{"compound": "cluster of 3 In atoms on W(110) precovered with 0.5 ML of O at threefold sites in a (2×1) pattern", "system": "lowest-lying isomer found, unreacted with the support", "method": "r2SCAN+rVV10", "remark": "this method missed its lab check", "binding energy per atom against isolated adatoms (positive if bound) [eV]": 0.10, "energy to detach one atom as an isolated adatom [eV]": 0.14, "binding energy per atom against free atoms (positive if bound) [eV]": 2.84}
{"compound": "2H-MoTe₂", "system": "substitutional Cr impurity at the Mo site, best-case growth conditions for incorporation, μ_Cr = -1.16 eV and μ_Mo = -0.92 eV with the elemental standard states as zero", "method": "r2SCAN+rVV10 with HSE06 band edges", "remark": "a lower state may be missing; the defect may not keep this charge in a larger cell; not checked against measurements", "formation energy with Fermi level at valence band top (charge +1) [eV]": 1.40}
{"compound": "amorphous In-Ga-Zn-O (In:Ga:Zn = 1:1:4)", "system": "O atom (bonded to 1 In and 3 Zn; 3.34 Å from the defect) at an O vacancy with one H 4.2 Å away (charge -1; as H on metal; the missing O was bonded to 4 Zn; the metals nearest to the vacant site are Zn at 1.5 Å, Zn at 1.7 Å, In at 2.1 Å, Zn at 2.7 Å and Zn at 3.3 Å)", "method": "HSE06 on r2SCAN geometries", "remark": "such values missed their lab check; a learned potential made the glass; it may ionize in a larger cell; metals trap two of the electrons, and in HSE06 such forms are almost never as stable as charge +1", "quadrupole coupling C_Q of ¹⁷O [MHz]": 3.05}
{"compound": "OH⁻ attack on a Si(OSiH₃)(OH)₂-OSiH₃ cluster representing SiO₂ with Si–O bond rupture in aqueous medium", "system": "4 additional explicit H₂O, etchant at 1 mol L⁻¹, associative reaction path", "method": "PBE0-D3(BJ)/SMD//B3LYP-D4", "remark": "this method missed its lab check", "Gibbs energy barrier at 25 °C (largest rise from the reactants or any minimum reached first) [kJ/mol]": 71.4, "log10 of the Eyring rate per bond in s⁻¹ (25 °C, 1 mol/L of etchant)": 0.3}
{"compound": "(112̄0)-oriented 4H-SiC with its surface capped by H atoms", "system": "reaction NH3(g) + H* → NH2* + H2(g) (exchange with a surface group; the two bonds swap partners) at a surface Si atom, slab area 1.07 nm² per cell", "method": "RPBE//r2SCAN+rVV10", "remark": "not checked against measurements", "activation barrier (from the adsorbed state) [eV]": 2.58, "transition-state energy (relative to the separated reactants) [eV]": 2.62, "reverse barrier (from the adsorbed products) [eV]": 2.63, "overall barrier (largest rise from any state to a later one, desorption included) [eV]": 2.62}
{"compound": "bixbyite Y₂O₃", "system": "substitutional Si impurity at the Y site, Y sublattice position coordinated by 6 O atoms, mean separation 2.28 Å, total spin magnetization 0 μB (charge state -1), 1 μB (charge state -2), metastable state of the -1 defect", "method": "HSE", "remark": "it has rearranged away from the named sites; the host also self-traps holes; such energies were too low in their lab check", "vertical emission energy if radiative (hole capture at charge -2) [eV]": 3.76}
{"compound": "bare Rh(111) substrate", "system": "ordered monolayer of the thiol C7H8S (R-SH → RS* + ½ H2, R = benzyl), Γ = 4.02 molecules nm⁻², 2/cell", "method": "rev-vdW-DF2", "remark": "not checked against measurements", "reaction energy per molecule (from the uncoated surface and the gas, negative if favourable) [eV]": -2.38, "reaction energy per area (from the uncoated surface and the gas, negative if favourable) [eV/nm²]": -9.6, "work function of the uncoated surface [eV]": 5.45}
{"compound": "cubic BAs", "space_group": "F-43m", "system": "vacancy of As next to interstitial H, charge +1, C3v symmetry, local vibrational mode: the 2nd highest of 3 found about its light atoms, a bend or wag of H across its bond to B, 2-fold degenerate", "method": "RPBE at r2SCAN's lattice", "harmonic wavenumber (64-site cell, one k-point) [cm-1]": 819}
{"compound": "hydroxylated (001) surface of monoclinic HfO₂ with 7.6 bridging OH groups per nm²", "system": "Hf atom (in C7H11HfN; bonded to N and 5 C, and to 3 O of the surface) of the adsorbed product of the step O-H* + O-Hf(C5H5)(NMe2)2* → (O)2Hf(C5H5)(NMe2)* + HNMe2 (earlier: HfCp(NMe2)3 binds at O-H and loses NMe2 as HNMe2), coverage 0.95 × 10¹⁴ cm⁻²", "method": "PBEsol ΔSCF on r2SCAN+rVV10 geometries", "remark": "its lab check passed, but had no case like this; its calibration, in a metal, may not carry over; the product may have lower forms; less sure for a transition metal in a compound", "core-level Hf 4f7/2 binding energy (from the vacuum level of the adsorbate-free surface, calibrated to one measured line) [eV]": 21.04}
{"compound": "pristine GaAs (110) facet", "system": "C atom (bonded to H, 2 C and Zr; one of 5 alike) of intact adsorbed ZrCp(NMe2)3, coverage 0.74 × 10¹⁴ cm⁻²", "method": "HSE06 ΔSCF on r2SCAN+rVV10 geometries", "remark": "its lab check passed, but had no case like this", "core-level C 1s binding energy (from the vacuum level of the adsorbate-free surface, calibrated to one measured line) [eV]": 289.76}
{"compound": "single H atom on free-standing monolayer 1H-MoS₂ with O substituting one S in the top layer", "system": "where it lands from below", "method": "RPBE-D3(0) on r2SCAN+rVV10 geometries", "net spin moment [μB]": 1}
{"compound": "amorphous In-Ga-Zn-O (In:Ga:Zn = 3:1:1)", "system": "O atom (bonded to 2 In and 1 Zn at 1.89 to 2.13 Å), quenched, defect-free, sample ID 6", "method": "HSE06 on r2SCAN geometries", "remark": "such values missed their lab check; a learned potential made the glass", "quadrupole coupling C_Q of ¹⁷O [MHz]": 5.09}
{"compound": "InGaZnO4", "space_group": "P2/m", "system": "Ga on Zn's site next to a vacancy of In, with its cations ordered, on the In site with 6 O neighbours at a mean 2.19 Å, net spin 2 μB at charge +2 and 1 μB at charge +1", "method": "r²SCAN", "remark": "the same atoms are lower as another defect; one charge would lose its carrier to a band; from an extrapolated curve; such barriers missed their lab check, and real ones can be far lower", "classical capture barrier from the configuration-coordinate curves (electron capture at charge +2) [eV]": 0.60, "Marcus capture barrier (electron capture at charge +2) [eV]": 0.89, "classical capture barrier from the configuration-coordinate curves (hole capture at charge +1) [eV]": 0.20, "Marcus capture barrier (hole capture at charge +1) [eV]": 0.21}
{"compound": "anatase TiO2 with 1 Dy for Ti and 1 Ta for Ti in 16 formula units", "system": "lowest arrangement found, stress-free", "method": "r2SCAN+rVV10", "remark": "this method missed its lab check; the rutile cell can't hold a distortion that may lower it; these methods wrongly put other TiO2 phases below rutile", "energy relative to the rutile phase [meV per formula unit]": 8.8}
{"compound": "polar orthorhombic (Pca21) ZrO2 with La on 6.25% of the cation sites, Sc on 6.25% of the cation sites and compensating vacancies on 3.12% of the O sites", "system": "stress-free, one quasi-random Zr28La2Sc2O62 cell, single domain, axis 1 the long one and 3 along the polarization as counted from fluorite", "method": "HSE", "remark": "not checked against measurements; a more distorted form of the stress-free polar phase is lower", "elastic constant C11 [GPa]": 311, "elastic constant C22 [GPa]": 358, "elastic constant C33 [GPa]": 369, "elastic constant C23 [GPa]": 124, "elastic constant C13 [GPa]": 99, "elastic constant C12 [GPa]": 123}
{"compound": "3C-SiC (space group F-43m) doped with 3.0×10²¹ cm⁻³ Se occupying 6.25% of the C sites", "system": "neutral dopants in a periodic supercell, undoped r2SCAN lattice parameters", "method": "r²SCAN", "remark": "not checked against measurements", "mean linear lattice strain if the cell were freed [%]": 1.389, "linear lattice strain per dopant density [Å³]": 4.59, "calculated change in the band gap from the dopants' lattice strain alone [eV]": 0.027}
{"compound": "planar-constrained hexagonal h-AlN with 8.33% of the cations replaced by Ca and 8.33% by Zr", "system": "wz (0001) in-plane lattice, ε_∥ = -3%, 1 SQS, Al₄₀Ca₄Zr₄N₄₈", "method": "DFT-LDA", "remark": "not checked against measurements", "energy relative to the wurtzite film [meV per formula unit]": 558.3}
{"compound": "bare cubic TaN(100), distorted", "system": "surface Ta atom (bonded to 5 N, and to Cl of the adsorbate; 0.5 Å below the adsorbate-free surface's top heavy atom) beside reacted SiH3Cl (split into SiH2 (on N and Ta), H (on Ta) and Cl (on Ta)), coverage 0.65 per nm²", "method": "r2SCAN ΔSCF on r2SCAN+rVV10 geometries", "remark": "its lab check passed, but had no case like this; the thin slab distorts; the surface is metastable, as it has a lower form; the slab is probably too thin, so it may be 0.4 eV off; its calibration, in a metal, may not carry over; other products may be lower", "core-level Ta 4f7/2 binding energy (from the Fermi level, calibrated to one measured line) [eV]": 24.03}
{"compound": "reaction Co(acac)2(g) + 16 N2O(g) → Co(s) + 10 CO2(g) + 7 H2(g) + 16 N2(g)", "system": "acac: acetylacetonate", "method": "RPBE//rev-vdW-DF2", "remark": "this method missed its lab check, putting depositions too far uphill", "electronic reaction energy [eV]": -36.95, "reaction free energy with each gas at 1 bar (200 °C) [eV]": -49.51, "reaction free energy with each gas at 1 bar (300 °C) [eV]": -51.69, "reaction free energy with each gas at 1 bar (400 °C) [eV]": -53.92}
{"compound": "beta-Ga₂O₃", "space_group": "C2/m, #12", "system": "complex of a missing Ga atom and a substitutional Sn impurity at the Ga site, charge 0, spin 1, on the Ga site with 4 O at a mean 1.84 Å and the Ga site with 4 O at a mean 1.84 Å, about C2h symmetry, nucleus: O with 2 Ga at 1.98 Å, with the most spin, mean of 2 alike", "method": "PBEsol on HSE06 geometries", "isotropic ¹⁷O hyperfine coupling a [MHz]": -13.2, "axial ¹⁷O hyperfine coupling b (A∥ = a + 2b) [MHz]": -57.2, "quadrupole coupling eQVzz/h of ¹⁷O [MHz]": -11.6, "net spin on the atom (in its Voronoi cell) [electrons]": 0.796}
{"compound": "AlN", "system": "complex of a substitutional O impurity at the N site and a substitutional Hf impurity at the Al site, charge +1, spin 1/2, about C1 symmetry, nucleus: N with 4 Al at 1.88 to 1.89 Å, 3.55 Å from the atom with the most spin", "method": "HSE", "principal ¹⁴N hyperfine value (smallest in size) [MHz]": 26.3, "principal ¹⁴N hyperfine value (middle in size) [MHz]": 26.5, "principal ¹⁴N hyperfine value (largest in size) [MHz]": 33.7, "core-polarization part of the isotropic ¹⁴N hyperfine coupling [MHz]": -1.84}
{"compound": "Si-C oxidation in SiF₃-CH₂SiH₃ (SiC or SiCO cluster model) by H₂SO₅, aqueous", "system": "microsolvated by 3 additional waters, 1 M etchant with its components preassociated, oxidation via a stepwise route", "method": "ωB97M-V/C-PCM//B3LYP-D4", "remark": "this method missed its lab check; the change with temperature is unreliable; B3LYP-D4 and ωB97M-V disagree, so the saddle may be misplaced; probably too high, as this functional overestimates saddles with a long O-O bond", "log10 of the Eyring rate per bond in s⁻¹ (80 °C, 1 mol/L of preassociated etchant)": -13.6, "log10 of the Eyring rate per bond in s⁻¹ (130 °C, 1 mol/L of preassociated etchant)": -11.6}
{"compound": "a-GaZnO (Ga:Zn = 2:1)", "system": "Ga atom (bonded to 4 O at 1.79 to 1.91 Å) (the lower in coupling of 2 such), quenched, defect-free, sample ID 7", "method": "r²SCAN", "remark": "such values missed their lab check; a learned potential made the glass", "quadrupole coupling C_Q of ⁷¹Ga [MHz]": -18.1, "field-gradient asymmetry η": 0.15}
{"compound": "the aqueous cleavage of the Si-N bond of Si(NH2)(OH)2-NH2 (a cluster model of silicon nitride) by acid hydrolysis with H3O⁺", "system": "3 further explicit waters, etchant at 1 mol/L, a second alternative to the lowest path found, associative path", "method": "DLPNO-CCSD(T)/CBS//B3LYP-D4 plus ωB97M-V/SMD solvation", "remark": "this method missed its lab check; ωB97M-V's Si-N barriers are far below those from measured etch rates", "Gibbs energy barrier at 25 °C (largest rise from the reactants or any minimum reached first) [kJ/mol]": 32.9}